Computed values

Q: What does rev-vdW-DF2 give for an ordered monolayer of the thiol C6H6S (R-SH → RS* + H*, R = phenyl, H* on a surface anion) on pristine anatase TiO₂(101) (surface density 5.17 molecules per nm², 2 in each cell) (remark: not checked against measurements)?
A: The reaction energy per molecule (from the uncoated surface and the gas, negative if favourable) is -0.63 eV and the reaction energy per area (from the uncoated surface and the gas, negative if favourable) is -3.3 eV/nm².

Task: estimate the rev-vdW-DF2 result for an ordered monolayer of the sulfonic acid C12H26O3S (R-SO3H → RSO3* + ½ H2, R = dodecyl) on clean Cu(100) single-crystal surface (surface density 3.94 molecules per nm², 1 in each cell) (remark: not checked against measurements).
Answer: reaction energy per molecule (from the uncoated surface and the gas, negative if favourable) -2.25 eV, reaction energy per area (from the uncoated surface and the gas, negative if favourable) -8.9 eV/nm² and work function of the uncoated surface 4.82 eV

Q: What does BEEF-vdW on rev-vdW-DF2 geometries give for an ordered monolayer of the sulfonic acid C8H18O3S (R-SO3H → RSO3* + ½ H2, R = octyl) on bare W(110) (3.54 molecules per nm², 1 per cell) (remark: not checked against measurements)?
A: The reaction energy per molecule (from the uncoated surface and the gas, negative if favourable) is -2.56 eV and the work function of the uncoated surface is 5.06 eV.

Task: estimate the optB88-vdW on rev-vdW-DF2 geometries result for an ordered monolayer of the aminosilane C8H21NSi (O-H* + R-SiMe2(NMe2) → O-SiMe2R* + HNMe2, R = butyl) on hydroxylated α-Al₂O₃(0001) surface with 15.3 bridging OH groups per nm² (surface density 3.41 molecules per nm², 2 in each cell) (remark: not checked against measurements).
Answer: reaction energy per molecule (from the uncoated surface and the gas, negative if favourable) 0.04 eV

Q: What does r2SCAN+rVV10 on rev-vdW-DF2 geometries give for an ordered monolayer of the phosphonic acid C6H7O3P (R-PO(OH)2 → RPO3H* + H*, R = phenyl, H* on a surface anion) on HfO₂(-111) (monoclinic, clean surface) (surface density 4.58 molecules per nm², 2 in each cell) (remark: not checked against measurements; a proton has passed between the heads, so the equation gives their average form)?
A: The reaction energy per molecule (from the uncoated surface and the gas, negative if favourable) is -3.16 eV.

Task: estimate the BEEF-vdW on rev-vdW-DF2 geometries result for an ordered monolayer of the phosphonic acid C8H19O3P (R-PO(OH)2 → RPO3* + H2, R = octyl) on clean Mo(110) single-crystal surface (surface density 3.58 molecules per nm², 1 in each cell) (remark: not checked against measurements).
Answer: reaction energy per molecule (from the uncoated surface and the gas, negative if favourable) -3.47 eV and work function of the uncoated surface 4.79 eV

Q: What does optB88-vdW on rev-vdW-DF2 geometries give for an ordered monolayer of the thiol C6HF5S (R-SH → RS* + H*, R = pentafluorophenyl, H* on a surface anion) on adsorbate-free Cu₂O(111) (surface density 3.23 molecules per nm², 2 in each cell) (remark: not checked against measurements; a non-stoichiometric surface may be more stable; the molecules pull a cation off the surface, and may etch it)?
A: The reaction energy per molecule (from the uncoated surface and the gas, negative if favourable) is -2.37 eV.

Task: estimate the r2SCAN+rVV10 on rev-vdW-DF2 geometries result for an ordered monolayer of the thiol C11H25NS (R-SH → RS* + ½ H2, R = 11-aminoundecyl) on clean Ru(0001) single-crystal surface (surface density 4.54 molecules per nm², 2 in each cell) (remark: not checked against measurements).
Answer: reaction energy per molecule (from the uncoated surface and the gas, negative if favourable) -3.30 eV and work function of the uncoated surface 5.16 eV

Task: estimate the BEEF-vdW on rev-vdW-DF2 geometries result for an ordered monolayer of the phosphonic acid C10H6F17O3P (R-PO(OH)2 → RPO3H* + H*, R = 1H,1H,2H,2H-perfluorodecyl, H* on a surface anion) on bare monoclinic WO3(001) (3.69 molecules per nm², 2 per cell) (remark: not checked against measurements; protons moved, so the layer isn't quite the equation's product).
Answer: reaction energy per molecule (from the uncoated surface and the gas, negative if favourable) -2.28 eV

Task: estimate the rev-vdW-DF2 result for an ordered monolayer of the silanetriol C8H20O3Si (O-H* + R-Si(OH)3 → O-Si(OH)2R* + H2O, R = octyl) on α-cristobalite SiO₂(101) slab with a single-silanol surface coverage of 4.9 per nm² (surface density 4.9 molecules per nm², 2 in each cell) (remark: not checked against measurements; the silanes aren't cross-linked).
Answer: reaction energy per molecule (from the uncoated surface and the gas, negative if favourable) -1.26 eV and reaction energy per area (from the uncoated surface and the gas, negative if favourable) -6.2 eV/nm²

Task: estimate the BEEF-vdW on rev-vdW-DF2 geometries result for an ordered monolayer of the alkyne C6H10 (R-C≡CH → RCC* + ½ H2, R = butyl) on clean Co(0001) single-crystal surface (surface density 5.44 molecules per nm², 2 in each cell) (remark: not checked against measurements).
Answer: reaction energy per molecule (from the uncoated surface and the gas, negative if favourable) -1.38 eV and work function of the uncoated surface 5.14 eV

Q: What does optB88-vdW on rev-vdW-DF2 geometries give for an ordered monolayer of the phosphonic acid C8H19O3P (R-PO(OH)2 → RPO3* + H2, R = octyl) on bare TiN(100) (4.48 molecules per nm², 2 per cell) (remark: not checked against measurements)?
A: The reaction energy per molecule (from the uncoated surface and the gas, negative if favourable) is -3.72 eV.

Task: estimate the BEEF-vdW on rev-vdW-DF2 geometries result for an ordered monolayer of the sulfonic acid C12H26O3S (R-SO3H → RSO3* + H*, R = dodecyl, H* on a surface anion) on ZrO₂(-111) (monoclinic, clean surface) (surface density 2.25 molecules per nm², 1 in each cell) (remark: not checked against measurements).
Answer: reaction energy per molecule (from the uncoated surface and the gas, negative if favourable) -3.29 eV